Calculated properties

When InGa2Al3P6 (Pmm2) is calculated with GGA-PBEsol (remark: doubtful), the static permittivity is 11.8. When Be2Zn3CdTe6 (P1) is calculated with r2SCAN meta-GGA, the static permittivity is 10.0.